Relaxed structures from a DFT study of Al on Si's site next to a vacancy of O in HfSiO4 (I41/amd)

They can include metastable forms, forms that only their symmetry keeps from distorting, and reference structures, such as a clean host or a free molecule. Many lattices were held, and may come from another functional. Learned potentials proposed many of the starting structures, and made any amorphous part.

A supercell with the defect (1 Al, 30 Hf, 119 O and 29 Si atoms, net moment 1 μB), relaxed in HSE06:
179
Lattice="9.8718 3.2906 8.9562 3.2906 -9.8718 -8.9562 -3.2906 9.8718 -8.9562" pbc="T T T"
O -0.01 0.43 -16.758
Si -0.008 1.642 -15.673
O 1.21 -1.643 -15.269
O 1.206 1.646 -14.592
Hf 3.277 1.633 -14.183
O 3.292 -0.427 -13.764
O -0.009 3.721 -13.095
Si 3.303 -1.642 -12.688
Hf -0.005 1.646 -12.686
O 2.082 -4.93 -12.276
O 2.078 1.649 -12.278
O 4.51 1.64 -12.274
O 2.087 -1.651 -11.606
O 4.523 -1.603 -11.607
Si 3.292 -4.934 -11.191
Si 3.29 1.647 -11.194
Hf -0.005 4.934 -11.2
O 6.581 0.406 -10.877
O 0.003 0.433 -10.785
O 6.581 2.844 -10.793
O -0.001 2.858 -10.782
O 3.286 -6.149 -10.112
O 3.306 -3.717 -10.112
O 3.282 0.432 -10.115
O 3.294 2.86 -10.112
Hf 3.292 -8.226 -9.704
Hf 3.282 -1.641 -9.699
Si 0.001 1.645 -9.701
Si 6.582 1.599 -9.738
Hf 3.287 4.944 -9.696
O 5.366 -1.658 -9.264
O 1.214 -1.637 -9.293
O -1.215 4.93 -9.292
O 1.21 4.935 -9.293
O 5.37 4.936 -9.295
O 5.37 1.6 -8.653
O 7.793 1.6 -8.652
O 5.363 -4.978 -8.593
O 1.215 1.644 -8.621
O -1.223 8.226 -8.638
Hf 3.282 -4.939 -8.199
Si 6.581 -1.66 -8.181
Hf 3.293 1.648 -8.213
Si 0 4.933 -8.21
Si 6.581 4.93 -8.21
O 3.284 -7.017 -7.798
O 3.29 -2.859 -7.796
O 3.29 -0.431 -7.799
O 3.295 3.723 -7.785
O 3.29 6.146 -7.803
O 6.581 -2.876 -7.112
O 6.581 -0.442 -7.114
O 0.007 3.721 -7.128
O 6.574 3.709 -7.14
O -0.008 6.145 -7.131
O 6.587 6.141 -7.13
Hf 6.578 -4.95 -6.696
Si 3.294 -1.645 -6.717
Hf 0.006 1.649 -6.715
Hf 6.582 1.638 -6.727
Si 3.292 4.946 -6.71
Hf 0.024 8.225 -6.741
O 2.032 8.269 -6.38
O 4.545 8.269 -6.379
O 2.074 -4.939 -6.307
O 4.503 -4.941 -6.292
O 2.08 1.647 -6.307
O 4.508 1.649 -6.317
O 8.652 1.649 -6.315
O 2.079 -1.64 -5.637
O 4.507 -1.648 -5.636
O 8.659 -1.646 -5.636
O 8.652 4.931 -5.634
O 2.082 4.965 -5.624
O 4.502 4.964 -5.624
Si 3.28 -4.938 -5.223
Hf 6.583 -1.648 -5.209
Si 3.296 1.656 -5.228
Si 9.871 1.651 -5.235
Hf 0.005 4.944 -5.221
Hf 6.576 4.941 -5.221
Al 3.288 8.27 -5.209
O 6.589 -6.158 -4.805
O 6.581 -3.728 -4.801
O -0.008 0.43 -4.813
O 6.581 0.433 -4.814
O 0.004 2.861 -4.812
O 6.578 2.861 -4.818
O 0.016 7.013 -4.806
O 6.563 7.011 -4.805
O 3.297 0.436 -4.153
O 9.868 0.438 -4.152
O 3.282 -3.724 -4.144
O 9.875 -3.715 -4.137
O 3.295 2.869 -4.149
O 9.872 2.861 -4.147
O 3.291 7.057 -3.992
Si 6.582 -4.943 -3.723
Hf 3.29 -1.644 -3.737
Hf 9.876 -1.634 -3.736
Si -0.001 1.646 -3.733
Si 6.582 1.649 -3.735
Hf 3.291 4.967 -3.712
Si 6.566 8.23 -3.733
O 1.206 -1.642 -3.329
O 5.368 -1.646 -3.319
O 7.797 -1.644 -3.318
O 1.219 4.935 -3.309
O 5.364 4.932 -3.307
O 7.792 4.936 -3.314
O 1.212 1.644 -2.652
O 5.369 1.648 -2.652
O 7.797 1.652 -2.655
O 5.346 8.269 -2.65
O 5.365 -4.944 -2.648
O 7.8 -4.944 -2.648
O 7.78 8.217 -2.648
Hf 3.292 1.641 -2.25
Hf 9.873 -4.919 -2.225
Si 6.582 -1.646 -2.233
Hf 9.873 1.649 -2.248
Si 6.58 4.935 -2.231
Hf 3.29 8.137 -2.157
O 3.272 -2.863 -1.844
O 9.886 -2.854 -1.838
O 3.276 -0.433 -1.845
O 9.886 -0.425 -1.842
O 3.289 3.702 -1.821
O 3.29 6.112 -1.753
O 6.583 -2.867 -1.166
O 6.582 -0.425 -1.165
O 6.566 6.153 -1.154
O 6.587 10.302 -1.163
O 6.585 3.724 -1.146
Si 3.279 -1.648 -0.764
Si 9.88 -1.638 -0.76
Hf 6.581 1.64 -0.748
Si 3.289 4.879 -0.708
Hf 6.588 8.231 -0.743
O 11.083 -4.94 -0.34
O 2.074 1.646 -0.334
O 4.503 1.644 -0.336
O 8.66 1.65 -0.341
O 4.505 8.212 -0.308
O 4.499 -1.65 0.294
O 8.66 -1.645 0.297
O 11.091 -1.64 0.322
O 8.659 4.938 0.336
O 4.506 4.896 0.362
Si 3.289 1.642 0.745
Si 9.871 1.651 0.743
Hf 6.585 11.516 0.742
Hf 6.579 -1.639 0.771
Hf 6.584 4.934 0.754
O 6.581 0.449 1.138
O 6.584 2.866 1.186
O 6.585 7.01 1.163
O 6.583 9.437 1.155
O 3.277 0.432 1.825
O 9.882 0.441 1.824
O 3.301 2.847 1.839
O 9.861 2.862 1.828
Hf 9.842 -1.644 2.217
Si 6.58 1.633 2.242
Si 6.584 8.227 2.24
O 5.368 4.942 2.664
O 7.8 4.944 2.656
O 5.379 1.604 3.345
O 7.782 1.605 3.344
O 7.797 8.228 3.322
Hf 9.881 1.64 3.727
Si 6.586 4.957 3.731
O 9.866 -0.426 4.146
O 6.585 3.735 4.813
Hf 6.58 1.726 5.226
O 8.648 1.639 5.635
O 8.654 4.934 6.303
Si 9.869 1.644 6.713
O 9.864 2.859 7.792
